Calculated properties

r2SCAN+rVV10 run on YPd3Bi3 in P3m1, No. 156 finished: calculated VBM–CBM gap = 0.00 eV
r²SCAN run on WSi2B2 in Aea2, (111) surface (remark: may be polar) finished: surface energy σ = 2.08 J m⁻²
r²SCAN run on Ca4TiO5 in R-3m, No. 166 finished: calculated lowest direct bandgap = 0.51 eV
r2SCAN+rVV10 fit to orders, Monte Carlo run on Cr2Se2S in C2/c, No. 15 finished: Curie point from a fit to magnetic orderings = 296 K
r2SCAN+U run on CuFeO(AsO4) in Pnma, No. 62 finished: calculated density = 4.81 g/cc, formation energy with respect to competing phases = 10 meV per atom
r2SCAN+U run on Ge4Mo2O9 in Pbam, No. 55 finished: average volume per atom = 13.8 Å³/atom
the RPA on the volume (on r2SCAN's orbitals) run on AgZnGaSe3 in Cm, No. 8 finished: RPA equilibrium volume = 23.99 Å³/atom
r²SCAN run on Mn2IrGe in P4/mmm, No. 123 finished: calculated density = 11.06 g/cc, formation energy with respect to competing phases = 17 meV per atom, cohesive energy (E_coh) = 4.71 eV atom⁻¹, DOS at EF = 0.36 per eV per atom
r²SCAN run on B4N4Se3 in P2, No. 3 finished: calculated VBM–CBM gap = 1.93 eV
r²SCAN run on W4Fe2Ge in Cmmm, No. 65 (remark: the magnetic order is undecided) finished: maximum magnetic moment on an individual atom = 3.00 μ_B, net magnetization = 0.60 T, magnitude of the spin polarisation P at the Fermi energy = 23 %, energy of the lowest non-ferromagnetic order relative to the ferromagnetic state = 0.0 meV per magnetic atom
r²SCAN run on MnFe2Ru in P4/mmm, No. 123 finished: maximum magnetic moment on an individual atom = 3.59 μ_B, net magnetization = 0.54 T, magnitude of the spin polarisation P at the Fermi energy = 44 %, energy of the lowest non-ferromagnetic order relative to the ferromagnetic state = -253 meV per magnetic atom
r²SCAN run on V3Fe5Zn2 in Cmmm finished: average volume per atom = 12.7 Å³/atom